Relaxed structures from a DFT study of S on O's site next to W on Hf's site in HfO2 (P21/c); on the O site with 3 Hf at a mean 2.08 Å

They can include metastable forms, forms that only their symmetry keeps from distorting, and reference structures, such as a clean host or a free molecule. Many lattices were held, and may come from another functional. Learned potentials proposed many of the starting structures, and made any amorphous part.

A supercell with the defect (47 Hf, 95 O, 1 S and 1 W atoms, charge -1, net moment 3 μB), relaxed in HSE06:
144
Lattice="-4.2489 10.3633 -5.2169 4.2489 10.3633 5.2169 11.0918 -5.1816 -5.2374" pbc="T T T"
W 7.678 5.093 -8.568
O 6.063 6.441 -7.921
O 6.662 9.02 -7.754
O 6.494 3.661 -7.624
O 8.461 0.856 -7.044
O 3.314 6.023 -7.005
O 8.468 11.215 -7.024
Hf 5.098 10.119 -6.777
Hf 5.043 4.965 -6.724
O 8.359 5.826 -6.738
Hf 7.315 7.529 -6.359
Hf 7.3 2.311 -6.265
Hf 2.189 7.563 -6.306
O 9.051 8.6 -6.1
O 8.972 -1.666 -6.023
O 9.043 3.373 -6.02
O 3.886 3.452 -5.996
O 3.915 8.624 -6.033
O -1.204 8.66 -6.002
O 10.68 -3.745 -5.614
O 10.856 1.291 -5.352
O 5.73 11.613 -5.353
O 10.844 11.626 -5.35
O 5.731 1.234 -5.328
O 0.635 6.435 -5.34
O 5.719 6.437 -5.325
O 10.849 6.438 -5.343
O 0.63 11.649 -5.317
O 6.204 3.92 -5.079
O 1.11 9.122 -5.108
O 6.228 9.098 -5.146
O 8.041 1.704 -4.378
O 2.928 6.917 -4.405
O 7.999 6.973 -4.386
O 2.922 12.111 -4.411
O 8.027 12.082 -4.44
Hf 9.842 -2.437 -4.187
Hf 4.665 7.981 -4.153
Hf 9.751 7.983 -4.16
Hf 4.654 13.175 -4.151
Hf 9.732 13.164 -4.15
Hf 4.652 2.8 -4.127
Hf 9.768 2.792 -4.141
Hf -0.445 7.974 -4.134
Hf -0.291 13.259 -4.109
S -2.475 12.262 -3.988
Hf 6.888 0.173 -3.681
Hf 12.011 0.221 -3.73
Hf 1.765 5.399 -3.699
Hf 6.877 5.405 -3.714
Hf 11.98 5.406 -3.708
Hf 1.768 10.577 -3.685
Hf 6.865 10.573 -3.724
Hf 11.975 10.572 -3.721
Hf 6.873 15.767 -3.709
O 8.594 9.509 -3.454
O 8.6 -0.906 -3.423
O 3.472 4.308 -3.404
O 8.599 4.331 -3.447
O 3.495 9.508 -3.435
O 3.493 14.707 -3.436
O 8.548 14.657 -3.407
O -1.597 9.387 -3.329
O 10.403 11.627 -2.754
O 5.309 11.696 -2.753
O 5.314 1.327 -2.717
O 10.432 1.321 -2.742
O 0.201 6.515 -2.724
O 5.301 6.516 -2.723
O 10.391 6.511 -2.75
O 0.226 11.714 -2.699
O 5.299 16.892 -2.737
O 5.782 -1.334 -2.495
O 5.784 3.841 -2.5
O 10.894 3.84 -2.522
O 0.663 3.864 -2.528
O 0.72 9.03 -2.489
O 5.794 9.024 -2.519
O 10.888 9.005 -2.522
O 0.729 14.237 -2.493
O 5.775 14.204 -2.51
O 7.616 0.839 -1.798
O 2.498 0.89 -1.795
O 2.497 6.042 -1.797
O 7.6 6.033 -1.802
O 12.681 6.041 -1.839
O 2.519 11.234 -1.804
O 7.611 11.23 -1.831
O 2.517 16.451 -1.807
Hf 9.33 10.144 -1.558
Hf 4.206 -0.199 -1.517
Hf -0.909 4.978 -1.522
Hf 4.222 4.964 -1.522
Hf 9.335 4.976 -1.548
Hf -0.891 10.104 -1.48
Hf 4.229 10.149 -1.543
Hf 4.223 15.34 -1.542
Hf -0.893 15.351 -1.533
Hf 1.29 2.403 -1.165
Hf 6.463 2.37 -1.108
Hf 11.545 2.375 -1.105
Hf 1.338 7.561 -1.086
Hf 6.437 7.556 -1.1
Hf 11.561 7.565 -1.09
Hf 1.329 12.733 -1.076
Hf 6.44 12.734 -1.101
Hf 1.314 17.96 -1.056
O 3.084 3.445 -0.786
O 8.184 3.437 -0.841
O 13.248 3.47 -0.823
O 3.062 8.643 -0.812
O 8.152 8.642 -0.826
O 3.047 13.832 -0.824
O 4.882 11.623 -0.156
O 9.978 6.442 -0.129
O 4.868 6.458 -0.107
O 10.464 3.931 0.093
O 0.219 4.021 0.055
O 5.438 3.982 0.086
O 0.236 9.119 0.109
O 5.361 9.115 0.105
O 10.456 9.102 0.102
O 0.237 14.291 0.102
O 5.355 14.294 0.098
O 0.191 19.483 0.145
O 7.185 6.933 0.789
O 12.299 6.898 0.79
O 2.05 6.958 0.82
O 2.067 12.09 0.793
O 7.181 12.076 0.795
O 2.07 17.255 0.801
Hf 3.787 8.012 1.091
Hf 8.904 7.999 1.071
Hf 3.786 13.18 1.056
Hf 6.033 5.454 1.533
Hf 6.011 10.579 1.508
O 2.749 4.478 1.743
O 2.616 9.519 1.798
O 7.731 9.497 1.816
O 2.605 14.666 1.803
O 4.467 11.702 2.406
O 4.462 6.561 2.516
O 4.923 9.059 2.733
Hf 3.346 10.179 3.708
